Mg in Al6Ga30N36 was studied in HSE06 with charge correction, and PBE+U band edges corrected to HSE06, where its level above the valence edge equals 0.4218 eV and its luminescence energy equals 2.87 eV.

EuGa<sub>2</sub>H<sub>2</sub> (europium gallium hydride) (space group P-3m1) was studied in r2SCAN meta-GGA, where its elongation of the equilibrium shape equals 1, its flatness of the equilibrium shape equals 1.23, its share of the equilibrium shape on its main form of face equals 45 %, its mean surface energy of the equilibrium shape equals 0.90 J/m², its formation energy of a 5 nm particle equals -0.418 eV per atom and its share of the equilibrium shape on {0001} equals 9 %.

CaLu<sub>2</sub>O<sub>4</sub> (calcium lutetium oxide) (space group Fd-3m) was studied in DFT (PBEsol), where its density equals 7.31 g/cm³. Measurements on CaLu2O4 (CaFe2O4 type, Pnma) find a density of 8.09 g/cm³ (single crystal, X-ray diffraction).

Within r2SCAN meta-GGA, ZnB₂O₄ (space group R3̄, no. 148) is found to have an energy of formation of -2.27 eV per atom.